Computed values

We ran PBEsol on 2H delafossite CuInO2 and found that its effective mass of electrons is 0.49 mₑ. We ran PBE+D4 on GaAl3N4 (space group Pm, no. 6) (-2% biaxial strain in the (010) plane) and found that its effective mass of electrons is 0.29 mₑ. We ran r2SCAN on SrCaO2 (space group P4/mmm, no. 123) (remark: doubtful) and found that its effective mass of electrons is 0.55 mₑ. We ran PBEsol on In2GaScN4 (space group I-4, no. 82) and found that its effective mass of electrons is 0.27 mₑ. We ran PBE on tetragonal zircon BiVO4 (space group I4_1/amd, no. 141) (-1.2% uniaxial strain along [110]) and found that its effective mass of electrons is 1.22 mₑ. When SiGe2N4 (space group P2_1/m, no. 11) (+4.5% shear strain between [001] and [010]) is calculated with PBEsol, the effective mass of electrons is 0.33 mₑ. When Ni3SeO6 (space group R3, no. 146) is calculated with r2SCAN (remark: not the ground state; doubtful: the gap is so narrow that the bands may be inverted), the effective mass of electrons is 0.46 mₑ. We ran PBE+D3(BJ) on MgCdZn4O6 (space group Cm) (-2.4% uniaxial strain along [010]) and found that its effective mass of electrons is 0.15 mₑ. When a sheet of Ge2SeTe is calculated with r2SCAN (remark: doubtful), the effective mass of electrons is 0.57 mₑ. We ran PBE on ilmenite-type MnNiO3 (+3% uniaxial strain along [1-100]) (remark: not the ground state; doubtful: the gap is so narrow that the bands may be inverted) and found that its effective mass of electrons is 2.33 mₑ. When SrCaZr2O6 (space group Cmmm, no. 65) is calculated with PBE+U, the effective mass of electrons is 0.55 mₑ. We ran PBEsol on monoclinic Cu2GeS3 (-1% biaxial strain in the (001) plane) (remark: doubtful: the gap is so narrow that the bands may be inverted) and found that its effective mass of electrons is 0.08 mₑ. We ran PBE+D3(BJ) on AlBN2 (space group P-6m2) (at 1 GPa) and found that its effective mass of electrons is 0.68 mₑ. When CaNb2O6 (space group P4_2/mnm, no. 136) is calculated with PW91, the effective mass of electrons is 1.26 mₑ. When alpha-ZnAl2S4 (-0.8% uniaxial strain along [110]) is calculated with PBE, the effective mass of electrons is 0.36 mₑ. We ran PBE on Pb3Mg3S2Se4 (space group P4mm) (remark: doubtful) and found that its effective mass of electrons is 0.26 mₑ. When Nb2O5 (space group Pbam, no. 55) (+1% uniaxial strain along [010]) is calculated with r2SCAN (remark: doubtful), the effective mass of electrons is 1.06 mₑ. In the lab, unstrained Nb2O5 (phase not stated) shows an electron mass of 3 m_e (density-of-states). When SnGeSi2O8 (space group P3m1, no. 156) is calculated with PBEsol, the effective mass of electrons is 0.59 mₑ. We ran PW91 on SiO2 (space group Pna2_1, no. 33) (+3% uniaxial strain along [001], other dimensions held) and found that its effective mass of electrons is 0.83 mₑ. Experiment gives SiO2 (amorphous) an electron mass of 0.5 m_e (film, tunnelling effective mass, thermally grown thin oxide, Fowler-Nordheim tunnelling). When Ba2Hf7Se16 (space group R-3, no. 148) is calculated with LDA, the effective mass of electrons is 0.97 mₑ. When Ga3Al2P2Sb3 (space group Imm2, no. 44) is calculated with PBE+D3, the effective mass of electrons is 0.06 mₑ. When SrHfO3 (space group Imma, no. 74) (+3% biaxial strain in the (001) plane) is calculated with PBEsol, the effective mass of electrons is 0.57 mₑ. We ran PBE on LuBi2FeO6 (space group R3, no. 146) (remark: doubtful) and found that its effective mass of electrons is 4.00 mₑ. We ran WC on GeHf3O8 (space group Immm, no. 71) and found that its effective mass of electrons is 0.49 mₑ. We ran rev-vdW-DF2 on Na2TiMoO6 (space group R3, no. 146) (+1.5% biaxial strain in the (0001) plane) and found that its effective mass of electrons is 1.46 mₑ. We ran PBEsol on MgZnSnSe4 (space group I-4) (+1.5% shear strain between [001] and [100]) and found that its effective mass of electrons is 0.16 mₑ. We ran PBE on ScLuAl2O6 (space group Pmma, no. 51) and found that its effective mass of electrons is 1.60 mₑ. We ran LDA on Ba2PbSnF8 (space group P4mm) and found that its effective mass of electrons is 0.60 mₑ. When ScPb2NbO6 (space group Pmm2, no. 25) (-0.8% uniaxial strain along [010]) is calculated with r2SCAN (remark: doubtful), the effective mass of electrons is 0.96 mₑ. When H4PF (space group P6_3mc, no. 186) is calculated with r2SCAN, the effective mass of electrons is 0.55 mₑ. We ran PBEsol on ZnSiN2 (space group P3m1) and found that its effective mass of electrons is 0.23 mₑ. When AgNO2 (space group Imm2) (+2.4% uniaxial strain along [100], other dimensions held) is calculated with LDA, the effective mass of electrons is 1.41 mₑ.